According to PBE, ZnScGaO4 (Imma) has a ΔEf of -2.30 eV per atom.